Task: estimate the DFT-r2SCAN result for an Al vacancy near the interface of SiO2 on the polar faces of Al0.25Ga0.75N (3.1 Å into the Al0.25Ga0.75N from interface 1, the metal face, (0001), of Al0.25Ga0.75N against SiO2, at a site bonded to 4 N) (remark: one site in one model; a metastable level in HSE06; a broken-symmetry spin state; the same calculation in HSE06 missed its lab check).
Answer: E_t − E_v (+1/0), Al0.25Ga0.75N 0.20 eV

Task: estimate the DFT-HSE06 result for V_N defect in the interface region of Al2O3 on Al0.25Ga0.75N(0001) (d = 1.5 Å into Al0.25Ga0.75N, interface 1: Ga-polar Al0.25Ga0.75N(0001)/Al2O3) (remark: one site in one model; a metastable level; the defect moves or rebonds away from this site; a lower state of another sort isn't counted; this method missed its lab check).
Answer: E_t − E_v (+3/+2), Al0.25Ga0.75N 1.67 eV

Task: estimate the HISS result for O on N's site near the interface of Si3N4 on the polar faces of Al0.25Ga0.75N (4.1 Å into the Al0.25Ga0.75N from interface 1, the metal face, (0001), of Al0.25Ga0.75N against Si3N4) (remark: one site in one model; a metastable level in HSE06; the same calculation in HSE06 missed its lab check).
Answer: E_t − E_v (+1/0), Al0.25Ga0.75N 4.42 eV and E_t − E_v (0/-1), Al0.25Ga0.75N 4.33 eV